Simulation summary

ScAl3N4 in P-43m
functional: r²SCAN+rVV10
ΔE<sub>mix</sub> vs. F-43m AlN and F-43m ScN: 88.15 meV atom⁻¹